Calculations on alpha-GaAsO<sub>4</sub> (+3% biaxial strain parallel to (11-20), zero out-of-plane strain) with DFT-LDA (remark: doubtful) yield a directional harmonic mean hole mass ⟨1/m<sub>h</sub>*⟩⁻¹ of 3.436 m_0. Calculations on InNaO<sub>2</sub> (R-3m) (-1% strain applied along the [11-20] axis) with LAK (remark: doubtful) yield a directional harmonic mean hole mass ⟨1/m<sub>h</sub>*⟩⁻¹ of 1.589 m_0. With revPBE, we obtain for Ag<sub>4</sub>OS (P-43m) a directional harmonic mean hole mass ⟨1/m<sub>h</sub>*⟩⁻¹ of 0.462 m_0. With GGA-PBEsol, we obtain for TiZrSrBaO<sub>6</sub> (Pmm2) (remark: doubtful) a directional harmonic mean hole mass ⟨1/m<sub>h</sub>*⟩⁻¹ of 1.257 m_0.